Computed values

Crystal; Symmetry; System; Theory; Remark; Result
4H-SiC; P6_3mc, No. 186; gadolinium-on-silicon substitution (GdSi), 2a site, CN = 4 (C), d_avg = 1.88 Å; r2SCAN with HSE06 band edges; "such peaks were too low in GaN; this method missed its lab check on levels"; peak photon energy emitted if electron capture by the 0 charge state is radiative 1.74 eV
fcc Ir(221) with a flat, clean surface; -; primitive surface cell; DFT-r2SCAN; not checked against measurements; electron band-switching probability on reflection 0.41
gaseous GeCl3(Me-amd); -; name: trichloro(N,N'-dimethylacetamidinato)germane; ωB97M-V//ωB97X-D3(BJ); -; "contribution of chlorine 3p atomic orbitals to the molecular orbital holding the excess electron in the relaxed anion 42 %; contribution of germanium 4s atomic orbitals to the molecular orbital holding the excess electron in the relaxed anion 29 %; contribution of germanium 4p atomic orbitals to the molecular orbital holding the excess electron in the relaxed anion 16 %; contribution of nitrogen 2p atomic orbitals to the molecular orbital holding the excess electron in the relaxed anion 6 %; excess-electron orbital RMS radius (optimised anion) 2.3 Å"
InGaZnO4 in the amorphous state; -; "O atom (bonded to 2 In and 1 Zn; 2.89 Å from the defect) at an O vacancy holding one H (charge -1; as H on metal; the missing O was bonded to 3 In and 1 Ga; nearest metals In at 1.6 Å, In at 1.8 Å, In at 2.2 Å, Zn at 3.5 Å and Ga at 3.6 Å)"; DFT-r2SCAN; "such values missed their lab check; a learned potential made the glass; metals trap two of the electrons, and in HSE06 such forms are almost never as stable as charge +1"; "electric quadrupole coupling constant C_Q of the O-17 nucleus 5.07 MHz; quadrupolar asymmetry 0.56"
a-HfO2 (6.7 OH/nm²); -; "reaction O-H* + Hf(NMe2)4 → O-Hf(NMe2)3* + HNMe2 (Hf(NMe2)4 = tetrakis(dimethylamido)hafnium) at a full inhibitor layer of CF3COOH (bound by CF3COOH + OH* → C2O2F3* + H2O; 4.2 per nm²), less one molecule per cell,, in-plane cell area 1.19 nm²"; ωB97M-V//r2SCAN+rVV10; "not checked against measurements; from a constrained structure, not a true saddle; one patch of a glass that a learned potential made"; "TS energy relative to separated reactants -0.56 eV; ETS − EIS, with the adsorbed state as initial state (IS) 0.45 eV; transition-state destabilization by the inhibitor (positive if raised), inhibited minus uninhibited surface at their respective best sites 1.57 eV"
a shorted capacitor of wurtzite AlN (0001) between Pd(111) electrodes; -; 8 cation planes thick, fcc Pd strained to fit the film, abrupt single-domain model; LDA on r2SCAN+rVV10 geometries; not checked against measurements; out-of-plane electric field Ez inside the film (negative if antiparallel to P) -2.2 MV/cm
a-Si3N4 with 4.3 NH2/nm² and 4.3 NH/nm²; -; "reaction [C11H19O2]* + HfCp(NMe2)3 → NMe2* + [C11H19O2]Hf(C5H5)(NMe2)2 (HfCp(NMe2)3 = (cyclopentadienyl)tris(dimethylamido)hafnium) at a full inhibitor layer of 2,2,6,6-tetramethyl-3,5-heptanedione (enol) (bound by Hthd + NH2* → C11H19O2* + NH3; 1.7 per nm²), in-plane cell area 1.16 nm²"; ωB97M-V//r2SCAN+rVV10; "not checked against measurements; from a constrained structure, not a true saddle; its edge-sharing tetrahedra may be unusually reactive; one patch of a glass that a learned potential made; the slab has a lower form"; "TS energy relative to separated reactants 6.63 eV; ETS − EIS, with the adsorbed state as initial state (IS) 7.49 eV"
orthorhombic TaPtTe5; Cmcm, No. 63; r2SCAN-optimized geometry with lattice parameters a < b < c; LAK + Boltzmann transport with a constant relaxation time; "the same calculation in r2SCAN missed its lab check on Hall coefficients for a constant mean free path; without dispersion, so weakly bound layers or chains may lie too far apart; so anisotropic that a polycrystal's value can lie far from the mean; numerically unsure, as it hardly conducts in one direction"; "low-field Hall coefficient R0 for H ∥ a at T = 295 K 24.3 ×10⁻¹⁰ m³/C; ordinary Hall coefficient R0 at 295 K in a weak field parallel to b (negative for electron-like carriers) 4.28 ×10⁻¹⁰ m³/C; low-field ordinary Hall coefficient RH at 295 K for B ∥ c 5.34 ×10⁻¹⁰ m³/C; orientation-averaged normal Hall coefficient at 295 K (low field, negative for n-type conduction) 11.3 ×10⁻¹⁰ m³/C"
transition state of the gas-phase ligand exchange WH2Cp2 + AlCl3 → WH2CpCl + AlCpCl2; -; 2-step reaction in the singlet state, step 1; ωB97X-D3(BJ); -; "tungsten–carbon distance for the bond that the reaction cleaves 2.20 Å; W-C Mayer bond order (bond broken by the reaction) 2.42; aluminum–chlorine distance for the bond that the reaction cleaves 2.17 Å; Al-Cl Mayer bond order (bond broken by the reaction) 0.88; separation of the tungsten and chlorine atoms between which the reaction forms a bond 3.04 Å; Mayer bond order (MBO) of the W–Cl bond created during the reaction 0.30"
an isolated pair of neutral V and I atoms; -; lowest electronic state found; scalar-relativistic r2SCAN; -; highest occupied molecular orbital (HOMO) energy at r = 2.2 Å -4.03 eV
the reaction Al(acac)Cl2* → AlCl2* + acac* on Al/Co-terminated CoAl(110); -; acac: acetylacetonate; rev-vdW-DF2; this method puts whole depositions too far uphill; reaction energy relative to isolated adsorbed species, without coadsorbate interactions 0.67 eV
gaseous GaI3; -; name: gallium triiodide; PBE0-D3(BJ)//ωB97X-D3(BJ); "not checked against measurements; probably a little low, as the bonds to iodine come out too short"; "EA (vertical) 1.02 eV; E(neutral) − E(anion) at the anion's equilibrium geometry 2.99 eV"
Si-I; -; oxygen–nitrogen defect pair (O_{i}–N_{Si}), charge +1, Cs symmetry, local vibrational mode: the highest of 3, an asymmetric Si-O-Si stretch; RPBE at r2SCAN's lattice; -; vibrational wavenumber in the harmonic approximation using a cell with 64 sites and a single k point 1058 cm^-1
hydrolysis of the In–O bond in the In2O3 cluster model In(OH)F(H2O)-OIn(OH)2(H2O) by H2O in aqueous solution; -; 3 extra explicit H2O, pure water, hydrolysis reaction; LC-ωPBE-D3(BJ)/SMD//B3LYP-D4; "this method missed its lab check; the change with temperature is unreliable; the metal has fewer neighbors than in many solids, so may react far more easily than its film; the metal may hold too few waters; ωB97M-V's barriers on metals are below measured ones; forms with a further bridge, which can be much lower, were left out"; "log10 of the Eyring rate constant per bond (s⁻¹) in pure water at 80 °C 5.9; log10 of the Eyring rate constant per bond (s⁻¹) in pure water at 160 °C 7.1"
P6_3mc ZnO; -; (0001) epitaxial film, in-plane biaxial strain +1%; r2SCAN+rVV10; -; "mean Born effective charge of zinc at right angles to the c axis 2.10 e; mean Born effective charge of zinc parallel to the c axis 2.13 e; mean Born effective charge of oxygen at right angles to the c axis -2.10 e; mean Born effective charge of oxygen parallel to the c axis -2.13 e"
amorphous In-Ga-Zn oxide (In:Ga:Zn = 2:2:1); -; hydroxyl's O at interstitial H (charge +1); r2SCAN with half a core hole; "such values missed their lab check; a learned potential made the glass; some sites include a lasting rearrangement of the glass"; "site-averaged O K-edge onset shift ΔE_onset (16 sites, relative to the same atom in the defect-free cell) 1.99 eV; O K-edge XANES onset shift vs. the same atom without the defect (min of 16 sites) 1.13 eV; O K-edge absorption onset shift relative to the same atom without the defect, maximum over 16 sites 2.91 eV; standard deviation (1σ) of the O K-edge absorption onset shift over 16 sites 0.48 eV; O K-edge XANES onset energy shift with respect to the same atom in the defect-free host, averaged over the 3 sites where the absorber is bonded to 1 Ga and 1 Zn 2.11 eV; O K-edge XANES onset energy shift with respect to the same atom in the defect-free host, averaged over the 3 sites where the absorber is bonded to 1 In and 1 Ga 1.30 eV"
clean copper (111) surface; -; ordered monolayer of the phosphonic acid C18H39O3P (R-PO(OH)2 → RPO3H* + ½ H2, R = octadecyl), 4.55 molecules/nm², 1 per cell; BEEF-vdW on rev-vdW-DF2 geometries; not checked against measurements; "reaction energy per molecule relative to the uncoated surface and gas-phase molecules (negative = favorable) -1.80 eV; Φ_bare 4.97 eV"
3R-MoS2; R3m; interstitial Ti; r2SCAN+rVV10; -; QTAIM charge of the Ti atom with the defect in the +2 charge state 1.53 e
SiH2SiH2 adsorbed on Si-terminated TaSi2(10-12); -; -; rev-vdW-DF2; an adsorbate has partly split; "shortest Si-Si bond length at the adsorbate/surface interface 2.35 Å; shortest Si–Ta bond length between adsorbate and surface 2.61 Å; shortest H–Ta bond length between adsorbate and surface 1.91 Å; longest Si-H bond length in the adsorbate 1.75 Å; r(Si–Si) within the adsorbate 2.85 Å"
Si3N4/Al0.25Ga0.75N (polar faces); -; "N atom (bonded to 2 Si at 1.64 to 1.65 Å with an angle of 151°; 3.8 Å from the defect's centre; 1.7 Å into the amorphous Si3N4 from the interface at the N face (000-1) of Al0.25Ga0.75N) at an N vacancy (charge -1; 1.4 Å into the amorphous Si3N4 from the interface at the N face (000-1) of Al0.25Ga0.75N) in a stack"; PBEsol ΔSCF on HSE06 geometries; "atoms' shifts narrowly missed their lab check; one small model of the interface"; "N 1s CLS vs. the same atom with the defect absent -2.33 eV; N 1s ΔBE, initial-state part (with defect minus without, same atom) -2.30 eV; final-state (screening) contribution to the N 1s binding energy shift relative to the same atom in the defect-free structure -0.03 eV"
orthorhombic LuNiAl4; Cmcm, No. 63; r2SCAN-relaxed structure, a < c < b; DFT-r2SCAN; -; "(ρ₀λ)_a, constant mean free path 11.7 ×10⁻¹⁶ Ω m²; ρ₀λ product along b (constant mean free path approximation) 36.9 ×10⁻¹⁶ Ω m²; ρλ along the c axis at constant λ 14.2 ×10⁻¹⁶ Ω m²; resistivity × mean free path (constant MFP, based on direction-averaged conductivity) 16.4 ×10⁻¹⁶ Ω m²"
a-TiO2 (4.1 OH/nm²); -; "reaction [C4H9O3P]H* + MoCl5 → [C4H9O3P]MoCl4* + HCl at a full inhibitor layer of butylphosphonic acid (bound by BuPO3H2 + OH* → PC4H10O3* + H2O; 3.4 per nm²), in-plane cell area 1.46 nm², pressure of the gas 10 Pa"; transition-state theory on optB88-vdW//r2SCAN+rVV10; "not checked against measurements; from a constrained structure, not a true saddle; one patch of a glass that a learned potential made; the products lie above the transition state; with estimated vibrations"; "Arrhenius activation energy of the reaction from the adsorbed state at 400 °C 0.53 eV; log10 of the surface reaction rate constant relative to the adsorbed state, k in s⁻¹, T = 400 °C 7.2; log10 of the reactive uptake coefficient at 400 °C -3.7"
bare Mo(110); -; reaction MoOF4 → MoF4* + O*, 1.12 nm² cell; r2SCAN+rVV10; "not checked against measurements; a structure isn't fully relaxed"; ΔEr for forming the adsorbed products from the non-interacting reactants -5.01 eV
amorphous MoO3 with an OH density of 4.1 nm⁻², as a model of native Mo oxide; -; "reaction [C6H5N]H* + MoO2Cl2 → [C6H5N]MoO2Cl* + HCl at a full inhibitor layer of aniline (bound by aniline + OH* → C6H6N* + H2O; 2.7 per nm²), less one molecule per cell,, in-plane cell area 1.46 nm², pressure of the gas 10 Pa"; transition-state theory on rev-vdW-DF2//r2SCAN+rVV10; "not checked against measurements; a structure isn't fully relaxed; from a constrained structure, not a true saddle; one patch of a glass that a learned potential made; with estimated vibrations"; "base-10 logarithm of the per-site net rate in s⁻¹ at 250 °C, assuming no competing reactions -6.4; base-10 logarithm of the per-site net rate in s⁻¹ at 400 °C, assuming no competing reactions -5.1; base-10 logarithm of the per-site net rate in s⁻¹ at 550 °C, assuming no competing reactions -4.1"